Computed values

aqueous conversion of [MoO3(C2H4NO2)]⁻ (distorted trigonal bipyramidal, singlet, ligand bound by 1 O on N and 1 carbonyl O, protonated at amide N) to [MoO3(C2H4NO2)(H2O)]⁻ (octahedral, singlet, ligand bound by 1 O on N and 1 carbonyl O, protonated at amide N), balanced by liquid water; ligand, in any protonation state: acetohydroxamate / LC-ωPBE-D3(BJ)/SMD//B3LYP-D4 with no outer waters (remark: not checked against measurements) / ΔG°(25 °C): 18.4 kJ/mol
aqueous conversion of [MoOCl(OH)2(H2O)2] (distorted octahedral, doublet) to [MoOCl(OH)2(H2O)] (square pyramidal, doublet), balanced by liquid water / ωB97M-V/SMD//B3LYP-D4 with no outer waters (remark: not checked against measurements) / ΔG°(25 °C): 4.4 kJ/mol